crystal, system, theory, remark, formation energy (charge 0) [eV]
one H2O molecule incorporated in a-Ga₂O₃ (intact or as two OH groups), "at a site beside a void where it rests at charge 0 as two hydroxyls, with O bonded to Ga at 1.93 Å, Ga at 2.07 Å, Ga at 2.23 Å, and O bonded to Ga at 1.98 Å, Ga at 2.05 Å, Fermi level at the conduction band minimum, against water vapour", r2SCAN meta-GGA, "a learned potential made the glass; not checked against measurements, and a related check on crystals missed; without dispersion; one site in one model", -1.09